DFT results

compound & space group & case & theory & remark & result \\
\hline
triclinic platinum indium fluoride PtInF6 & No. 2 & neutral Li interstitial (Li_i), 32-atom cell, from the pure elements & HSE & doubtful: it includes the strain energy of another functional's geometry & defect formation energy -4.11 eV \\
monoclinic lanthanum thallium bismuth selenide LaTl2BiSe4 & No. 10 & - & rSCAN & - & calculated VBM–CBM gap 0.85 eV \\
Au & Fm-3m & In substituting for Au, 1 in 27 & HSE & doubtful & DOS within ~0.4 eV of E_F 0.202 states/eV per atom \\
PtNbSe2Te2 & - & 2D sheet & WC & - & DOS within ~0.4 eV of E_F 0.511 states/eV per atom \\